When tetragonal YAu2In2 (I4/mmm) is calculated with r²SCAN, the formation energy from the elements is -0.59 eV atom⁻¹.